{"formula": "AgMgPO4", "sg": "P-1", "xc": "r2SCAN", "electrons per atom (filled shells, Ag 4d)": 9.9, "band centre from the valence band top (filled shells, Ag 4d) [eV]": -2.00, "electrons per atom (filled shells, P 3p)": 1.0, "band centre from the valence band top (filled shells, P 3p) [eV]": -6.25, "electrons per atom (filled shells, O 2p)": 5.2, "band centre from the valence band top (filled shells, O 2p) [eV]": -4.01}